First-principles data

- monoclinic hafnia, Nb-O pair (Nb_Hf–O_i), charge 0, spin 1/2, about C1 symmetry, nucleus: Hf with 8 O at 2.06 to 2.34 Å, 2.11 Å from the atom with the most spin: r²SCAN on HSE06 geometries (remark: this charge is never the stable one; the isotropic part lacks core polarization) isotropic hyperfine coupling constant of ¹⁷⁷Hf -25.4 MHz, dipolar ¹⁷⁷Hf hyperfine coupling constant T (A∥ = a_iso + 2T) -0.60 MHz